Calculated properties

| Compound | System | Theory | Remark | Weakest principal silicon-29 hyperfine coupling [MHz] | Intermediate-magnitude principal value of the ²⁹Si hyperfine tensor [MHz] | Largest-magnitude principal component of A(²⁹Si) [MHz] |
|---|---|---|---|---|---|---|
| hafnon (HfSiO$_{4}$) | H interstitial adjacent to antisite Si on the Hf sublattice, charge 0, spin 1/2, about C1 symmetry, nucleus: Si with 3 O at 1.68 to 1.74 Å, part of the defect and with the most spin | HSE06 hybrid DFT | this charge is never the stable one; the isotropic part lacks core polarization | -1988 | -1990 | -2160 |